Computed values

r2SCAN meta-GGA gives Mg6ZnSb (Amm2, no. 38) a formation energy of -0.05 eV per atom.

r2SCAN+U predicts that GaMoO2 (P2/c, no. 13) has a formation energy of -1.48 eV per atom.

r2SCAN meta-GGA gives Nb4Ru5Pt (C2/m, no. 12) a formation energy of -0.35 eV per atom.

r2SCAN meta-GGA gives V5Mn4P4 (I4/m, no. 87) a formation energy of -0.67 eV per atom.

r2SCAN meta-GGA predicts that ZrTi4Ni2 (Cmmm, no. 65) has a formation energy of -0.17 eV per atom.

r2SCAN meta-GGA gives HfRhPdCu (Pmmm) a formation energy of -0.70 eV per atom.

r2SCAN+rVV10 gives TlIrH2Cl8 (P-1, no. 2) a formation energy of -0.77 eV per atom.

r2SCAN meta-GGA gives SrTi4(AsO4)6 (R-3, no. 148) a formation energy of -2.16 eV per atom.

r2SCAN meta-GGA gives SrPtAgGa2 (P4/nmm) a formation energy of -0.66 eV per atom.

r2SCAN+rVV10 predicts that Pt2Bi3Te (P-3m1, no. 164) has a formation energy of -0.30 eV per atom.

r2SCAN meta-GGA predicts that HfZnAl (P-6m2) has a formation energy of -0.42 eV per atom.

r2SCAN meta-GGA predicts that Hf4Co5Zn (P4/mmm, no. 123) has a formation energy of -0.33 eV per atom.

r2SCAN meta-GGA predicts that Rb3Ca2HgF9 (P-3m1, no. 164) has a formation energy of -3.20 eV per atom.

r2SCAN meta-GGA predicts that Zr6Rh5Pd (Immm, no. 71) has a formation energy of -0.76 eV per atom.

r2SCAN meta-GGA predicts that Cr6FeRh5 (Immm, no. 71) has a formation energy of -0.09 eV per atom.

Experimentally, VBr3 (R-3) has a formation enthalpy of -107 kcal/mol (298 K). r2SCAN+U+rVV10 predicts that vanadium(III) bromide (VBr3) (C2/c, no. 15) has a formation energy of -1.02 eV per atom.